When NiAs2O6 (space group P-31m) is calculated with r2SCAN meta-GGA, the density is 5.79 g/cm³, the energy above competing phases is -47 meV/atom and the cohesive energy is 4.36 eV/atom.